Calculated properties

We ran DFT-PBEsol on RuFeIrSi (F$\bar{4}$3m, no. 216) and found that its density of states within about 0.2 eV of the Fermi level is 0.692 states/eV per atom, its mean Fermi velocity is 2.715 10⁵ m/s, its spin polarisation near the Fermi level is -53.66 %, its shear modulus (Hill average) is 108.0 GPa, its Young's modulus (Hill average) is 286.4 GPa and its elastic constant C11 is 399.2 GPa.

When HfMnAu$_4$ (P4/mmm, no. 123) is calculated with MS-B86bl, the density of states within about 0.2 eV of the Fermi level is 0.367 states/eV per atom, the spin polarisation near the Fermi level is 21.45 % and the largest spin moment on one atom is 4.104 μB.